Simulation summary

crystal & symmetry & system & experiment & method & remark & result \\
\hline
LiCN & Pnma & - & - & HSE06 & - & theoretical energy gap 6.81 eV \\
Ba5Sb2O2 (110) & Ima2 & - & - & r2SCAN & - & E_surf 0.50 J/m2 \\
magnesium (310) & P4132 & - & Mg (P63/mmc): mean surface energy = 0.79 J/m² & r2SCAN+rVV10 & - & E_surf 0.80 J/m2 \\
Rb3Au3Bi2 intermetallic & R-3m & - & - & r2SCAN+rVV10 & - & total magnetic moment per atom 0.00 μB/atom \\
CuCdAlS3 (copper cadmium aluminum sulfide) & Cm & - & - & HSE06 & - & total magnetic moment per atom 0.00 μB/atom \\
BaGaAlSe4 (barium gallium aluminum selenide) & P4/nbm & - & - & r2SCAN+rVV10 & no self-trapped carrier was found & EST (hole) 0.00 eV \\
Ga24HfGe5O48 & P2/m & - & - & r2SCANh & - & total magnetic moment per atom 0.00 μB/atom \\
Bi2TeSe2 & R3m & Vac_Se⁰ center, Se-rich & - & r2SCAN+rVV10 & - & energy of formation 2.00 eV \\